Simulation summary

zinc-blende GaAs (F-43m), As on Ga's site next to Te on As's site, charge 0, spin 1/2, about C3v symmetry, nucleus: As with 3 As at 2.51 Å, part of the defect and with the most spin
functional: PBEsol on HSE06 geometries
quadrupole coupling eQVzz/h of ⁷⁵As: -171 MHz
net spin on the atom (in its Voronoi cell): 0.284 electrons